{"compound": "Ir10Cu4Au16Be10Al5", "space_group": "I4/m", "system": "(001) surface, slab: large", "method": "DFT (r2SCAN)", "adsorption energy of H by r2SCAN [eV]": 0.00, "adsorption energy of O by r2SCAN [eV]": 1.75, "adsorption energy of H less that of O by r2SCAN [eV]": -1.75}
{"compound": "NaZn3GaTeSe4", "space_group": "P212121", "method": "r2SCAN+rVV10", "magnetic moment [μB/atom]": 0.00}
{"compound": "YAsP4", "space_group": "P21/m", "method": "hybrid DFT (HSE06)", "calculated least direct gap [eV]": 1.27, "calculated band gap with spin-orbit coupling [eV]": 0.78}
{"compound": "Y3GeTe2", "space_group": "I4/mmm", "system": "(001) surface plane", "method": "DFT (r2SCAN)", "surface energy [J/m2]": 0.28}
{"compound": "GdY2In3O9", "space_group": "P63cm", "method": "DFT (r2SCAN)", "shear modulus [GPa]": 63, "Young's modulus [GPa]": 168}
{"compound": "HfTi4N", "space_group": "C2/c", "system": "(10-1) surface plane", "method": "DFT (r2SCAN)", "surface energy [J/m2]": 2.40}
{"compound": "Nb4O5", "space_group": "P42/nmc", "system": "(201) surface plane", "method": "DFT (r2SCAN)", "adsorption energy of whole CH4 in r2SCAN [eV]": -0.14}
{"compound": "SrSn2N2", "space_group": "R-3m", "method": "r2SCAN+rVV10", "shear modulus [GPa]": 26, "Young's modulus [GPa]": 65}
{"compound": "K5YZr3Se8", "space_group": "P3m1", "system": "(0001) surface plane", "method": "r2SCAN+rVV10", "surface energy [J/m2]": 0.30}
{"compound": "V2O5", "space_group": "Pnma", "system": "element: O", "method": "r2SCAN, with a core hole", "mean O 1s binding energy with a core hole [eV]": 527.91, "range of the O 1s binding energies over the sites [eV]": 0.43}
{"compound": "Sr3CrN3", "space_group": "P63/m", "method": "DFT (r2SCAN)", "volume [Å³/atom]": 19.6}
{"compound": "LiMgCd2ZnAlS6", "space_group": "P1", "method": "hybrid DFT (HSE06)", "calculated least direct gap [eV]": 3.39}
{"compound": "VBO4", "space_group": "I41/amd", "method": "DFT (r2SCAN)", "density [g/cm³]": 4.40, "energy above competing phases [meV/atom]": 164, "cohesive energy [eV/atom]": 6.05}
{"compound": "L21 ScNi2Al", "system": "(110) surface plane, no spin", "method": "DFT (r2SCAN)", "surface energy [J/m2]": 1.62}
{"compound": "K12BaY13SbS25", "space_group": "R3", "system": "neutral S vacancy, S-rich", "method": "DFT (r2SCAN)", "formation energy [eV]": 5.18}
{"compound": "Mn3Nb7O14", "space_group": "Cmcm", "system": "Va_O (q = 0)", "method": "DFT (r2SCAN)", "change of the net moment by a vacancy [μB]": 0.01}
{"compound": "ordered Hf0.75Ti0.25", "space_group": "P63/mmc", "method": "DFT (r2SCAN)", "formation energy [eV/atom]": 0.03}
{"compound": "Ca3CdO4", "space_group": "Pm-3m", "method": "DFT (r2SCAN)", "density [g/cm³]": 4.54, "energy above competing phases [meV/atom]": 2, "cohesive energy [eV/atom]": 5.07}
{"compound": "Ba2GeN2", "space_group": "P42/mbc", "system": "Va_N (q = 0), N-rich", "method": "DFT (r2SCAN)", "formation energy [eV]": 1.18}
{"compound": "NaTl4In5Se10", "space_group": "I4/m", "method": "r2SCAN+rVV10", "density [g/cm³]": 6.70, "energy above competing phases [meV/atom]": 11, "cohesive energy [eV/atom]": 3.25}
{"compound": "Mg2Ti5ReN8", "space_group": "Immm", "system": "(110) surface plane", "method": "DFT (r2SCAN)", "surface energy [J/m2]": 1.31}
{"compound": "CaLa2Ga6", "space_group": "P6/mmm", "system": "(11-21) surface plane", "method": "the study of adsorption in HSE06+D4 (starting from r2SCAN's structures)", "adsorption energy of O by HSE06+D4 [eV]": -1.71}
{"compound": "Zr4O2N3", "space_group": "P-3m1", "system": "(0001) surface", "method": "DFT (r2SCAN)", "surface energy [J/m2]": 0.03}
{"compound": "CsHf25C20Sb10", "space_group": "C2/m", "method": "r2SCAN+rVV10", "magnetic moment [μB/atom]": 0.00}
{"compound": "Ca4Fe14O25", "space_group": "C2", "method": "r2SCAN+U", "formation energy [eV/atom]": -1.98}
{"compound": "VFeB6", "space_group": "P63/mmc", "system": "dilute Cu dopant", "method": "DFT (r2SCAN)", "heat of solution of Cu [eV]": 1.43, "heat of solution of Cu at saturation [eV]": 1.43, "change of volume by one atom of Cu [Å³]": -0.8, "excess of the heat at saturation over that from the element [eV]": 0.00}
{"compound": "CsNdSe2", "space_group": "P63/mmc", "method": "r2SCAN+rVV10", "remark": "4f moments left out", "magnetic moment [μB/atom]": 0.00}
{"compound": "Gd3MgHO5", "space_group": "Cmc21", "method": "DFT (r2SCAN)", "volume [Å³/atom]": 14.2}
{"compound": "K2Si2O5", "space_group": "Ibam", "method": "hybrid DFT (HSE06)", "calculated band gap [eV]": 6.23}
{"compound": "Ti2TaO2N", "space_group": "Amm2", "method": "DFT-PBEsol", "magnetic moment [μB/atom]": 0.00}
{"compound": "PdPbSi", "space_group": "P213", "method": "DFT (r2SCAN)", "formation energy [eV/atom]": -0.08}
{"compound": "ordered In0.75Al0.25As", "space_group": "P-43m", "method": "r2SCAN+rVV10", "formation energy [eV/atom]": -0.41}